orthorhombic bismuth copper scandium sulfide Bi2CuScS5 in Cmc21, No. 36 by r2SCAN shifted to the HSE06 gap => calculated E_onset − Eg 0.36 eV, threshold energy for direct absorption of 10 per micrometer 2.67 eV, α_dir(589 nm) 1.4 per μm, ideal solar cell efficiency for a 0.5 μm thick absorber with direct absorption only 17.4 %
tetragonal tantalum ruthenium aluminum boride Ta2Ru5AlB2 in P4/mbm, No. 127 by DFT-r2SCAN => interband imaginary permittivity ε″ at 3 eV 23, interband imaginary permittivity ε″ at 5 eV 14
tetragonal intermetallic ZrIr4Zn2Ga in P4/mmm, No. 123 by DFT-r2SCAN => real part ε1 of the complex permittivity for 633 nm light 10, imaginary part of the dielectric function at 633 nm 16
orthorhombic rubidium copper neptunium selenide RbCuNpSe3 in Cmcm, No. 63 by DFT-HSE06 => calculated minimum direct energy gap 1.92 eV
Ta2NbRh in P42/mmc by DFT-r2SCAN => Ta 5d partial density of states at the Fermi level per eV per Ta atom 0.39, Nb 4d partial density of states at the Fermi level per eV per Nb atom 0.47, Rh 4d partial density of states at the Fermi level per eV per Rh atom 0.32
monoclinic lanthanum plutonium oxide LaPu2O6 in Cm, No. 8 by r2SCAN+U => volume per atom 14 A^3/atom
tetragonal strontium lanthanum manganese oxide Sr2LaMn2O7 in I4/mmm, No. 139 by r2SCAN+U => real part ε1 of the complex permittivity for 633 nm light 3.4, imaginary part of the dielectric function at 633 nm 1.5
Mg4Rh5Ga in P4/mmm by DFT-r2SCAN => shear elastic modulus 74.1 GPa, elastic modulus (E) 189 GPa, Poisson's ratio σ 0.28, mass density 7.83 g/cm³, bulk modulus under hydrostatic loading 141 GPa, elastic anisotropy (universal index) 0.12
hexagonal intermetallic CaZr2Zn6 in P6/mmm, No. 191 by DFT-r2SCAN => density of states at the Fermi level 0.37 per eV per atom
monoclinic lithium ytterbium osmium oxide LiYb2OsO6 in P21/c, No. 14 by DFT-r2SCAN => E_f -2.5 eV/atom
monoclinic barium lanthanum gallium sulfide BaLaGaS4 in P21/m, No. 11 by r2SCAN+rVV10 shifted to the HSE06 gap => calculated E_onset − Eg 1.06 eV, threshold energy for direct absorption of 10 per micrometer 3.96 eV, α_dir(589 nm) 0.00 per μm, ideal solar cell efficiency for a 0.5 μm thick absorber with direct absorption only 1.3 %
K3Hg4 in Immm by DFT-r2SCAN => lightness in the CIE L*a*b* color space 58, a* 19, b* coordinate in CIELAB colour space 3, C* 19